Computed values

formula  symmetry  method  result
Sc2WMoC3  Cm  r²SCAN  unscreened plasma energy of free electrons 3.44 eV; least unscreened plasma energy over polarisations 2.43 eV; lowest plasmon 20.91 eV; sunlight absorbed by an opaque piece 48 %; daylight through a 10 nm film 32 %; width of hyperbolic range 0.00 eV
RhGa5  I4/mcm  r²SCAN  unscreened plasma energy of free electrons 4.07 eV; least unscreened plasma energy over polarisations 3.72 eV; lowest plasmon 15.03 eV; sunlight absorbed by an opaque piece 41 %; daylight through a 10 nm film 13 %; width of hyperbolic range 0.00 eV
Zr2Ti3Rh  R-3m  r²SCAN  unscreened plasma energy of free electrons 3.07 eV; least unscreened plasma energy over polarisations 2.91 eV; lowest plasmon 9.80 eV; plasmonic quality −ε1/ε2 at 633 nm 0.14; sunlight absorbed by an opaque piece 38 %; daylight through a 10 nm film 18 %
Zr3NiAl3Ge2  P-62m  r²SCAN  unscreened plasma energy of free electrons 2.64 eV; least unscreened plasma energy over polarisations 1.77 eV; lowest plasmon 17.26 eV; sunlight absorbed by an opaque piece 47 %; daylight through a 10 nm film 24 %; width of hyperbolic range 0.00 eV
Mg2Cu6P5  I4/mmm  r²SCAN  unscreened plasma energy of free electrons 3.69 eV; least unscreened plasma energy over polarisations 3.24 eV; lowest plasmon 18.39 eV; sunlight absorbed by an opaque piece 57 %; daylight through a 10 nm film 31 %; width of hyperbolic range 0.00 eV
La2Pt4In3  Cmce  r²SCAN  unscreened plasma energy of free electrons 3.05 eV; least unscreened plasma energy over polarisations 2.86 eV; lowest plasmon 12.32 eV; plasmonic quality −ε1/ε2 at 633 nm 0.15; sunlight absorbed by an opaque piece 42 %; daylight through a 10 nm film 30 %
NiSbTe  P2_1/c  r²SCAN  unscreened plasma energy of free electrons 3.96 eV; least unscreened plasma energy over polarisations 3.52 eV; lowest plasmon 17.47 eV; sunlight absorbed by an opaque piece 42 %; daylight through a 10 nm film 18 %; width of hyperbolic range 0.00 eV
Ni3CuZn4  I4/mmm  r²SCAN  unscreened plasma energy of free electrons 6.60 eV; least unscreened plasma energy over polarisations 5.87 eV; lowest plasmon 11.58 eV; plasmonic quality −ε1/ε2 at 633 nm 0.60; sunlight absorbed by an opaque piece 35 %; daylight through a 10 nm film 36 %
Sr2IrPdN  P4/mmm  r²SCAN  unscreened plasma energy of free electrons 4.32 eV; least unscreened plasma energy over polarisations 1.45 eV; lowest plasmon 5.11 eV; plasmonic quality −ε1/ε2 at 633 nm 0.03; sunlight absorbed by an opaque piece 45 %; daylight through a 10 nm film 38 %
Zn5Al7  Pmm2  r²SCAN  unscreened plasma energy of free electrons 9.53 eV; least unscreened plasma energy over polarisations 9.01 eV; lowest plasmon 14.86 eV; plasmonic quality −ε1/ε2 at 633 nm 0.85; sunlight absorbed by an opaque piece 12 %; daylight through a 10 nm film 8 %
Zr4InGe  P4/mcc  r²SCAN  unscreened plasma energy of free electrons 3.21 eV; least unscreened plasma energy over polarisations 2.85 eV; lowest plasmon 15.88 eV; sunlight absorbed by an opaque piece 45 %; daylight through a 10 nm film 27 %; width of hyperbolic range 0.00 eV
TlBa4Bi3O12  C2/m  r²SCAN  unscreened plasma energy of free electrons 1.69 eV; least unscreened plasma energy over polarisations 1.59 eV; lowest plasmon 0.59 eV; interband onset 0.92 eV; width of clear window above plasmon 0.33 eV; sunlight absorbed by an opaque piece 77 %
Y4PtIn12  Im-3m  r²SCAN  unscreened plasma energy of free electrons 3.16 eV; lowest plasmon 12.14 eV; plasmonic quality −ε1/ε2 at 633 nm 0.22; sunlight absorbed by an opaque piece 33 %; daylight through a 10 nm film 17 %; mean interband ε2 from 800 to 2500 nm 57
Ca2Pd4Ge3  Cmce  r²SCAN  unscreened plasma energy of free electrons 4.06 eV; least unscreened plasma energy over polarisations 3.92 eV; lowest plasmon 13.31 eV; plasmonic quality −ε1/ε2 at 633 nm 0.58; sunlight absorbed by an opaque piece 37 %; daylight through a 10 nm film 38 %
Ca2Zn3Al6  P-62m  r²SCAN  unscreened plasma energy of free electrons 3.78 eV; least unscreened plasma energy over polarisations 3.31 eV; lowest plasmon 13.35 eV; sunlight absorbed by an opaque piece 41 %; daylight through a 10 nm film 10 %; width of hyperbolic range 0.00 eV
Hf2Pt9Bi  P4/mmm  r²SCAN  unscreened plasma energy of free electrons 2.28 eV; least unscreened plasma energy over polarisations 1.62 eV; lowest plasmon 12.97 eV; sunlight absorbed by an opaque piece 43 %; daylight through a 10 nm film 13 %; width of hyperbolic range 0.00 eV